Calculated properties

* silver tantalum oxide (AgTaO3) (R-3c): DFT (LDA) (remark: doubtful: it includes the strain energy of another functional's geometry) formation energy from the elements -2.37 eV per atom
* hafnium nitride (HfN) (P63mc): MS2 formation energy from the elements -1.33 eV per atom; vs lab value: HfN (cubic, Fm-3m): formation enthalpy = -88.24 kcal/mol
* lithium vanadium manganese fluoride (Li6VMn2F18) (P321): PBE+U formation energy from the elements -2.98 eV per atom
* Sn3Nb3C4Ge2 (P3m1): PET-OMAD-S (machine-learned potential) (remark: doubtful: it includes the strain energy of another functional's geometry) formation energy from the elements 0.47 eV per atom
* strontium hafnium lead oxide (Sr2HfPbO6) (Fm-3m): SevenNet-0 (machine-learned potential) formation energy from the elements -2.52 eV per atom
* NbRuAgAl (F-43m): DFT-PBE formation energy from the elements -0.10 eV per atom
* Mn-Cd-Zn compound Mn3CdZn2 (Cmmm): DFT-PBE (remark: doubtful: it includes the strain energy of another functional's geometry) formation energy from the elements 0.19 eV per atom
* Na5S2Se2Y (P21): PET-OMat-S (machine-learned potential) formation energy from the elements -1.29 eV per atom
* hafnium titanium oxide (HfTi3O8) (P2/m): DFT (LDA) (remark: doubtful: it includes the strain energy of another functional's geometry) formation energy from the elements -3.47 eV per atom
* tantalum carbide (Ta4C) (Pm-3m): LAK (remark: doubtful: it includes the strain energy of another functional's geometry) formation energy from the elements -0.24 eV per atom
* AlB3N4 (P-6m2): DFT (LDA) (remark: doubtful: it includes the strain energy of another functional's geometry) formation energy from the elements -0.91 eV per atom
* cadmium zinc selenide (CdZnSe2) (Pmc21): DFT-PBEsol formation energy from the elements -0.61 eV per atom
* Li4CoAuIn2 (R3m): DFT-PBE (remark: doubtful: it includes the strain energy of another functional's geometry) formation energy from the elements -0.21 eV per atom
* AlAs2FeO6 (Pmm2): rev-vdW-DF2 formation energy from the elements -1.51 eV per atom
* ruthenium niobium oxide (RuNbO4) (Cmmm): DFT-PBEsol formation energy from the elements -1.92 eV per atom
* RuPtNi2 (R-3m): PET-OMat-S (machine-learned potential) formation energy from the elements 0.04 eV per atom
* Ca-Fe-Rh compound Ca8Fe3Rh2 (Pm-3m): DFT-PBE formation energy from the elements 0.29 eV per atom
* SbB5P6 (Amm2): DFT-PBE (remark: doubtful: it includes the strain energy of another functional's geometry) formation energy from the elements 0.45 eV per atom
* barium tin sulfide (BaSnS3) (P3m1): DFT-PBEsol formation energy from the elements -0.82 eV per atom
* titanium chromium sulfide (TiCr3S6) (R3): DFT (LDA) (remark: doubtful: it includes the strain energy of another functional's geometry) formation energy from the elements -1.07 eV per atom
* copper tin oxide (CuSnO2) (P4/nmm): DFT (LDA) formation energy from the elements -1.07 eV per atom
* CaRhCrO4 (P212121): PBE+U formation energy from the elements -1.96 eV per atom
* AsIPbSr (Pmm2): PET-MAD-S 1.6+D3(BJ) (machine-learned potential) formation energy from the elements -0.86 eV per atom
* CoIr2Si6 (P-3m1): RPBE (remark: doubtful: it includes the strain energy of another functional's geometry) formation energy from the elements -0.41 eV per atom